Crystal & Symmetry & Theory & Formation energy [eV/atom] \\
\hline
In2SSe & R-3m, rhombohedral & r²SCAN & -0.54 \\
As3Ca & P-1, triclinic & r²SCAN & -0.68 \\